Computed values

r2SCAN+rVV10 shifted to the HSE06 gap gives monoclinic C16H19NO4 (#4) an onset of direct absorption at 1 per μm of 3.89 eV, a calculated onset above band gap of 0.00 eV, an onset of direct absorption at 10 per μm of 3.98 eV, a direct absorption at 589 nm of 0.00 per μm and an efficiency of an ideal solar cell 0.5 μm thick by direct absorption of 0.1 %.